Calculated properties

HSEsol predicts that a neutral Se interstitial in K2Y4Cu4Se9 (C2/m) (38-atom cell) has a computed largest spacing between adjacent energy levels near the Fermi level of 1.877 eV and a computed gap between the highest occupied and lowest unoccupied levels of 1.877 eV.
optB88-vdW gives a gallium substitutional on palladium (Ga_Pd) (11-fold site) in Pd₂Ge (P31m) (1 out of 18) a density of states N(E) averaged over approximately E_F ± 0.4 eV of 0.225 states/eV per atom.
PBEsol gives a neutral lithium vacancy (V_Li) in LiNaK₂Te₂ (P4̄m2) (simulation box of 48 atoms) a computed largest spacing between adjacent energy levels near the Fermi level of 2.246 eV and a computed gap between the highest occupied and lowest unoccupied levels of 0.000 eV.
r2SCAN gives neutral antimony on the silicon site (Sb_Si) (site 2 of 2) in La₅Si₂Sb (Fmmm) (32-atom supercell, referenced to the pure elements) (remark: doubtful: the cells may differ in a second way, such as a distortion that only some of them made, so their differences needn't come from the stated change) an energy of formation of -0.94 eV.
r2SCAN gives a phosphorus substitutional on oxygen (P_O) (1-fold site) in TiBi₂O₅ (Cmc2₁) (1 out of 20) a computed gap between the highest occupied and lowest unoccupied levels of 0.836 eV.
HSE06 predicts that a (110)-oriented surface of WTiN (I4₁md) (thickness t = 6.0 Å) (remark: doubtful: it includes the strain energy of another functional's geometry) has an E_surf of 3.08 J/m2.
BLYP predicts that La5TlSeS3 (Cm) (remark: doubtful: it includes the strain energy of another functional's geometry) has a formation enthalpy of -1.76 eV per atom.
r2SCAN+rVV10 gives Sc₅Te₃ (P6₃/mcm) a formation enthalpy of -0.97 eV per atom.
HISS+SOC gives an isolated sheet of Zr₂Se₃Te (Cc) (thickness of 2 layers) a VBM depth below vacuum of 5.72 eV.
r2SCAN+D3(BJ) gives O substituting for N (site 3 of 4) in Y6ScInN8 (P2/m) (1 in 16) a substitution energy E_sub of -2.96 eV.
LDA gives Al₅CoIr₄ (P4/mmm) a density of states N(E) averaged over approximately E_F ± 0.2 eV of 0.245 states/eV per atom and a largest atomic spin magnetic moment of 0.000 Bohr magnetons.
PBEsol gives a (010)-oriented surface of AlNiW (Cmmm) (thickness t = 14.7 Å) an E_surf of 3.34 J/m2.
N12 predicts that PdMnS₂ (R3̄m) has a computed energy gap of 0.00 eV.
PBEsol predicts that In₂Ir₂Sr (Fmmm) has a spectral reflectance at 589 nm of 55.19 %, a n at 589 nm of 2.694, a k (589 nm) of 3.226, a n at 193 nm of 1.508 and a k (193 nm) of 1.784.
r2SCAN gives Pd₄Co₂Fe₂AsP₃ (Fmm2) a mean atomic volume of 12.9 Å³ per atom.
MS0 predicts that the (100) surface of BeZn2Te3 (Imm2) (4.2 Å film) (remark: doubtful: it includes the strain energy of another functional's geometry) has an E_surf of 0.27 J/m2.
r2SCAN gives Ga₂Pd₂GdSi (Cmmm) a computed energy gap of 0.00 eV.
r2SCAN gives an indium substitutional on silver (In_Ag) in Ga₉Ag₂Mg₃ (C2/m) (1 out of 4) a substitution energy E_sub of 0.79 eV.
HSE06 gives a gallium substitutional on indium (Ga_In) in fluorite-type In₂Pt (1 out of 16) a substitution energy E_sub of 0.12 eV.
PBEsol+D3(BJ) gives HgMg₃Se₄ (Pmn2₁) a computed largest spacing between adjacent energy levels near the Fermi level of 1.550 eV and a computed gap between the highest occupied and lowest unoccupied levels of 1.550 eV.
r2SCAN gives the (11-20) surface of La3P2 (R-3m) (8.3 Å film) an E_surf of 0.99 J/m2.
HSE06 predicts that the (100) surface of V2MoAu (P4/nmm) (9.2 Å film) has a computed energy gap of 0.00 eV.
r2SCAN+D3(BJ)-ATM gives a (100)-oriented surface of AlCuCa (Pnma) (thickness t = 10.5 Å) a density of states N(E) averaged over approximately E_F ± 0.2 eV of 0.401 states/eV per atom.
HSE06 gives Zn substituting for Mg in MgPt2 (I41/amd) (1 in 8) a density of states N(E) averaged over approximately E_F ± 0.4 eV of 0.316 states/eV per atom.
r2SCAN gives Ca4Cu2SO5 (C2/m) an average O nearest-neighbor distance of 1.927 Å and an average S nearest-neighbor distance of 2.330 Å.
PBEsol gives Zr substituting for Ti in ScTi2Al4 (I4/mmm) (1 in 8) a substitution energy E_sub of 0.22 eV.
rev-vdW-DF2 predicts that VPt4Pd2 (C2/m) (remark: doubtful: it includes the strain energy of another functional's geometry) has a formation enthalpy of -0.26 eV per atom.
N12 predicts that a copper substitutional on aluminum (Cu_Al) in Al₂Co₃Mo₃ (R32) (1 out of 8) (remark: doubtful: it includes the strain energy of another functional's geometry) has a substitution energy E_sub of 1.11 eV.
PET-OMat-S (machine-learned potential) gives neutral palladium on the antimony site (Pd_Sb) in Pd₂SbTe₃ (P3̄) (36-atom supercell, referenced to the pure elements) an energy of formation of 0.47 eV.
PBEsol predicts that a neutral sulfur vacancy (V_S) (site 2 of 2) in Zn₅S₂SeTe₂ (R3m) (40-atom supercell, referenced to the pure elements) has an energy of formation of 3.66 eV.
SevenNet-l3i5 (machine-learned potential) predicts that RhPt2B (Pmmn) (remark: without LO-TO splitting) has a highest-frequency Γ mode without LO–TO splitting of 534 cm⁻¹.
HSE06 predicts that CuMnLi₁₄O₉ (P3) has a magnetic moment per atom of 0.24 μB/atom.